DFT results

When the transition state for the gas-phase silylation reaction RuOF4 + SiHCl3 → RuO(SiCl3)F3 + HF (reaction path with 2S+1 = 1) is calculated with ωB97X-D3(BJ), the Ru-F distance (breaking bond) is 2.01 Å, the Ru-F Mayer bond order (breaking bond) is 0.54, the H-Si distance (breaking bond) is 1.72 Å, the H-Si Mayer bond order (breaking bond) is 0.35, the Ru-Si distance (forming bond) is 2.77 Å and the Ru-Si Mayer bond order (forming bond) is 0.45. When the protolytic elimination of HF from RuOF4 + CH3OH to form RuO(CH3O)F3 in the gas phase is calculated with ωB97X-D3(BJ), the Ru-F distance (reacting bond in the first reactant) is 1.83 Å, the Ru-F Mayer bond order (reacting bond in the first reactant) is 0.83, the Hirshfeld charge on the Ru in the first reactant is 1.00 e, the H-O distance (reacting bond in the second reactant) is 0.96 Å and the H-O Mayer bond order (reacting bond in the second reactant) is 0.98.